Crystal	Case	Theory	Remark	Minimum intra-cluster Sn-Sn bond length [Å]	Shortest interatomic distance to N in the surface [Å]	Overall charge state of the cluster from Bader charge analysis [e]	Cluster-projected net spin moment, Hirshfeld scheme [μB]	Binding energy of the cluster to the surface, relative to the free cluster in the same frozen geometry (positive if bound) [eV]
Sn_6/W$_{2}$N(001), tetragonal β-Mo$_{2}$N prototype, unterminated	lowest-energy flat-lying configuration	DFT-PBEsol	the surface is metastable, as it has a lower form	3.28	2.49	0.24	0.0	17.96
Sn_2/NH-TiN(111) (full NH layer on the next N sites)	lowest-energy flat-lying configuration	r2SCAN+rVV10	an idealized termination	3.34	2.14	2.26	0.0	2.59